Computed values

Calculations on O_i near the interface between amorphous Al₂O₃ and β-Ga₂O₃(2̄01) (charge-dependent bonding (+2: 2 Al + 1 O, -2: 3 Al), 3.1 Å within a-Al₂O₃ from interface 1) with r2SCAN (remark: one site in one model; one charge is only metastable; the glass itself may hold the carrier; its depth differs with its charge; the same calculation in HSE06 missed its lab check) yield a (+2/+1) trap energy level above the β-Ga₂O₃ valence band (E_T − E_V) of 0.16 eV.

Calculations on C on O's site near the interface of amorphous SiO2 on β-Ga2O3(-201) (3.2 Å into β-Ga₂O₃ from interface 1) with r2SCAN (remark: one site in one model; a metastable level in HSE06; includes a wider rearrangement of the stack; an unsure charge correction; its depth differs with its charge; the same calculation in HSE06 missed its lab check) yield a (+6/+5) trap energy level above the β-Ga₂O₃ valence band (E_T − E_V) of 2.70 eV.